Calculated properties

compound, space group, system, method, remark, result
neutral loss of PH3 on electron ionization of gaseous Ru(CO)2(PH3) (products: Ru(CO)2⁺ + PH3 + 2 e⁻), -, -, B2GP-PLYP-D3(BJ)//ωB97X-D3(BJ), not checked against measurements, thermochemical threshold energy at 0 K 9.40 eV
beta-Ga2O3, C2/m, "defect pair of an interstitial H atom and a Ga vacancy defect, charge -2, at a 4-fold site of Ga, 4-fold site of Ga and a 4-fold site of Ga, C1 symmetry, local vibrational mode: the 2nd highest of 2, a bend or wag of H across its bond to O", HSE06 at r2SCAN's lattice, -, harmonic wavenumber 935 cm-1
one Sb atom on a free-standing 1H-MoSe2 monolayer with a top-bottom Se vacancy pair at the closest possible separation, -, "where it lands, in a periodic sheet of 79 atoms", HSE06+rVV10 on r2SCAN+rVV10 geometries, -, highest filled level relative to the vacuum (on the atom's side) -5.66 eV; lowest empty level relative to the vacuum (on the atom's side) -5.05 eV
gas-phase reaction GaBr3(NCMe) → GaBr3 + MeCN, -, NCMe: acetonitrile, a collision-limit estimate on ωB97M(2)//PBE0-D3(BJ), not checked against measurements, log10 of an upper bound on the high-pressure rate constant in s⁻¹ (200 °C) 8.5; log10 of an upper bound on the high-pressure rate constant in s⁻¹ (300 °C) 10.1; log10 of an upper bound on the high-pressure rate constant in s⁻¹ (400 °C) 11.2
interstitially incorporated O2 molecule in amorphous indium-gallium oxide (In:Ga molar ratio of 1:1), -, "at a site beside a void where it rests at charge 0 as a triplet O2 molecule, with O bonded to no metal, and O bonded to no metal, Fermi level at the conduction band minimum, against O2 gas", hybrid DFT (HSE06), "a learned potential made the glass; not checked against measurements, and a related check on crystals missed; without dispersion; one site in one model", formation energy (charge 0) 0.81 eV; formation energy (charge -1) 0.31 eV; formation energy (charge -2) -0.05 eV
"slab model of the orthorhombic Pca21 HfO2 (001) surface (free-standing, 6 cation layers)", -, "polar axis c, 1×2 cell, with 2 × (OH⁻ added on the positive face and H⁺ added on the negative face), doped with 1 Ti for Hf per 52 Å² cell, dopants in the middle layers", r2SCAN on r2SCAN+rVV10 geometries, not checked against measurements, solution energy (taking up rutile TiO2 and giving off monoclinic HfO2) 0.231 eV per Ti
the reaction AlH(N(CH3)2)2* → Al(N(CH3)2)2* + H* on Al/Ni-terminated NiAl(110), -, -, rev-vdW-DF2, this method puts whole depositions too far uphill, reaction energy (each species adsorbed separately) 0.02 eV
P21/c monoclinic phase of Hf0.5Zr0.5O2 with Ca dopants at 3.12% of cation sites and charge-neutralizing O vacancies at 1.56% of sites, -, "clamped to the polar phase's (001) plane at -2% biaxial strain, in its own lowest orientation, one quasi-random Zr16Hf15CaO63 cell", DFT (r2SCAN), not checked against measurements, energy relative to the polar Pca21 film -35.9 meV per formula unit
hydrogen-passivated Si0.5Ge0.5(100)-2×1 surface with a single H bonded to every dimer atom, -, "etch step (*Ge)2SiH2 → the surface without it + SiH2(g) (SiH2 leaving; once the site has reacted with 1 H2), at the Si that starts bonded to H at 1.49, H at 1.49, Ge at 2.38 and Ge at 2.38 Å, whose 2.38 Å bond breaks, 1.22 nm² cell", HSE06-D3(BJ)//r2SCAN+rVV10 with a ωB97M-V cluster correction, r2SCAN+rVV10 missed its lab check on desorption; one random arrangement of the alloy, reaction energy (to the separated products) 4.44 eV
gaseous GeHMeCl⁺, -, "singlet, cation of: chlorohydrido(methyl)germanium", ωB97X-D3(BJ), -, Hirshfeld charge on the Ge atom 0.74 e; Hirshfeld charge on the lone H on the central Ge 0.04 e; Hirshfeld charge on the methyl ligand 0.16 e; Hirshfeld charge on the Cl atom 0.05 e
gas-phase reaction Rh(allyl)(CO)2 + H2 → RhH(CO)2 + propene, -, -, r2SCAN-D4//PBE0-D3(BJ), not checked against measurements, reaction enthalpy at 298 K 115.4 kJ/mol
Ta at a Σ = 7 (0001) twist boundary in hcp Ru, -, one solute atom per 1.33 nm², RPBE, only its sign in r2SCAN was checked against measurements, Rice-Wang change in the work of separation per solute atom (negative if embrittling) (solute left where the cleavage finds it) 0.04 eV
"P21/c HfO2 co-doped with 6.25% La and 3.12% Ce on the cation sublattice, charge-compensated by vacancies on 1.56% of O sites", -, "stress-free, one quasi-random Hf29La2CeO63 cell", r2SCAN+rVV10, -, effective coordination number of La 6.6; mean bond length of La 2.377 Å; effective coordination number of Hf 6.6; mean bond length of Hf 2.128 Å; effective coordination number of Ce 6.3; mean bond length of Ce 2.265 Å
AlHMe2 adsorbed on α-cristobalite SiO2(101) with 2.4 OSiMe3 and 2.4 OH per nm², -, "coverage 0.61 per nm², intact", r2SCAN+rVV10, "distant slab atoms move, so it may depend on the cell's size; one of several forms of this termination", deformation energy of the surface 0.32 eV; deformation energy of the adsorbate 0.23 eV; interaction energy of the deformed adsorbate and surface -1.70 eV; nonlocal dispersion term of the adsorption energy -0.40 eV
the gas-phase dissociative electron attachment e⁻ + PH2(NH2) → PH(NH2) + H⁻, -, -, ωB97M-V//ωB97X-D3(BJ), not checked against measurements; a structure keeps a stray imaginary mode, thermochemical threshold energy at 0 K 2.42 eV
amorphous In-Zn mixed oxide with a molar In-to-Zn ratio of 1:3, -, "In atom (bonded to 5 O at 2.07 to 2.18 Å), defect-free, quenched sample 4", LAK on r2SCAN geometries, "such values missed their lab check, which had only other elements; a learned potential made the glass", quadrupole coupling C_Q of ¹¹⁵In 282 MHz